DFT results

Hg2Zn5Te7 (I-4m2) was studied in Stillinger-Weber (force field), where its volume equals 30 Å³/atom.

Fe5CoRh2 (I4/mmm, tetragonal) (-0.75% biaxial strain parallel to (001)) was studied in HISS, where its volume equals 13 Å³/atom.